First-principles data

| Formula | Symmetry | Case | Functional | Remark | Result |
|---|---|---|---|---|---|
| clean Ge(100)-p(2×2) buckled-dimer surface after addition of 9.4 F atoms per nm² | - | recoil ejection of GeF from the surface, GeF kicked as a whole normal to and out of the surface, 2 Ge-Ge and 2 Ge-F bonds to the surface, Ge lying 1.73 Å below the top atom, 1.28 nm² lateral cell, 0 K | DFT (r2SCAN) | - | mean length of its Ge-Ge bonds to the surface (before the kick) 2.42 Å; mean length of its Ge-F bonds to the surface (before the kick) 2.00 Å; Ge-F bond length within the group (before the kick) 1.73 Å; total Bader charge of the group (before the kick) 0.66 e; mean Bader charge of the F bonded to it (before the kick) -0.77 e |
| halite-type ZnS with cadmium replacing 41.7% of the host cations | - | fully relaxed, single Zn28Cd20S48 SQS | r2SCAN+rVV10 | - | mean Bader charge of Zn 1.00 e; mean Bader charge of Cd 1.00 e; mean Bader charge of S -1.00 e |
| gas-phase protolysis Rh(C2H4)2(acac) + N2H4 → Rh(NH2NH)(C2H4)2 + Hacac | - | Hacac: acetylacetone (enol), acac: acetylacetonate | ωB97M-V//ωB97X-D3(BJ) | this method missed its lab check on activation energies; the saddle lies below the separated products; a lower saddle may exist | activation enthalpy at 298 K (from separated reactants, singlet path) 86.3 kJ/mol |
| amorphous InGaZnO4 (cooled at 3 K/ps) | - | Zn atom (bonded to 4 O; 2.89 Å from the defect) at an O vacancy with one H 2.2 Å away (charge -1; as H on metal; the missing O was bonded to 1 In, 1 Ga and 2 Zn; the metals nearest to the vacant site are Ga at 1.7 Å, Zn at 1.8 Å, Zn at 2.3 Å, In at 2.4 Å and Zn at 2.9 Å) | HSE06 on r2SCAN geometries | such values missed their lab check; a learned potential made the glass; metals trap two of the electrons, and in HSE06 such forms are almost never as stable as charge +1 | quadrupole coupling C_Q of ⁶⁷Zn -21.7 MHz |
| clean GaAs(001)-(2×4)β2 | - | neutral Bi atom on As's site, 2.55 nm² slab cell | ωB97M-V//r2SCAN+rVV10 | r2SCAN+rVV10 missed its lab check | segregation energy from the seventh atomic layer to the top atomic layer (negative if favourable) -0.96 eV; segregation energy from the seventh atomic layer to the third atomic layer (a fourfold site) (negative if favourable) -0.43 eV; segregation energy from the seventh atomic layer to the third atomic layer (a threefold site next to one anion) (negative if favourable) -1.04 eV; segregation energy from the seventh atomic layer to the fifth atomic layer (negative if favourable) -0.21 eV |
| InN (space group P63mc) with 1.39% Ge occupancy of the In sites (4.5×10²⁰ Ge atoms per cm³) | - | neutral dopants on a regular lattice, r2SCAN cell of the dopant-free crystal, SOC off | DFT (r2SCAN) | not checked against measurements | number of free electrons per dopant 1 |
| OH/H-terminated Si(100)-(2×1) (one of each per dimer, all OH on the same side of the dimer row) | - | intact adsorbed HNMe2, adsorbed at a surface density of 0.85 × 10¹⁴ per cm² | r2SCAN on r2SCAN+rVV10 geometries | the surface is metastable, as it has a lower form | shift of the vacuum level by the adsorbate (relative to the adsorbate-free surface) -0.40 eV |
| baddeleyite-type HfO2 | - | tungsten–lanthanum defect pair (W_Hf–La_Hf), charge 0, spin 1/2, about C1 symmetry, nucleus: O with 1 W at 1.93 Å, 1 Hf at 2.09 Å and 1 La at 2.44 Å, 1.93 Å from the atom with the most spin | r2SCAN on HSE06 geometries | in a test radical the isotropic part was over 25% off the all-electron value | isotropic ¹⁷O hyperfine coupling a -4.21 MHz; axial ¹⁷O hyperfine coupling b (A∥ = a + 2b) -8.79 MHz |
| gaseous Ti(NMe2)3(OSiH3) | - | name: tris(dimethylamido)(siloxo)titanium | binary-encounter-Bethe (BEB) theory on G0W0 levels//ωB97X-D3(BJ) | not checked against measurements | electron-impact ionization rate coefficient (Maxwellian electrons, kT = 2 eV) 1.2e-15 m³/s; electron-impact ionization rate coefficient (Maxwellian electrons, kT = 3 eV) 8.7e-15 m³/s; electron-impact ionization rate coefficient (Maxwellian electrons, kT = 5 eV) 5.2e-14 m³/s; electron-impact ionization rate coefficient (Maxwellian electrons, kT = 10 eV) 2.6e-13 m³/s |
| bulk ZnF2 crystal | P42/mnm | etch reaction ZnF2(s) + 2 CF3COOH(g) → Zn(CF3COO)2(g) + 2 HF(g) | ωB97M-V//r2SCAN+rVV10 | only r2SCAN+rVV10 has a lab check's verdict | overall reaction energy per atom removed 2.25 eV |
| the aqueous oxidation of the Ge-Si bond of Ge(OH)-Si at a corner of a ten-atom cage cut from silicon and capped with H, as on a (111) face, with Si elsewhere (a cluster model of SiGe) by peracetic acid | - | 3 further explicit waters, etchant at 1 mol/L, multistep oxidation | PBE0-D3(BJ)/SMD//B3LYP-D4 | this method missed its lab check | Gibbs energy of the reactant complex relative to the separated reactants (25 °C) 9.8 kJ/mol; Gibbs energy of the first transition state relative to the separated reactants (Si-O forms, 25 °C) 74.7 kJ/mol; Gibbs energy of the intermediate relative to the separated reactants (with the bond whole, 25 °C) 51.7 kJ/mol; Gibbs energy of the second transition state relative to the separated reactants (Ge-O forms, Ge-Si breaks and O-O breaks, 25 °C) 62.9 kJ/mol; Gibbs energy of the product complex relative to the separated reactants (25 °C) -393.2 kJ/mol |
| H_i in the interfacial region of SiO2 on Si(111) | - | within amorphous SiO2, 2.0 Å off interface 1, attached to 1 O in charge state q = +1, to 1 Si in charge state q = -1 | TASK | one site in one model; one charge is only metastable; its rebonding leaves an atom further out short of a bond; the defect moves or rebonds away from this site; the same calculation in HSE06 missed its lab check | transition level above valence band of Si (+1/0) -0.43 eV |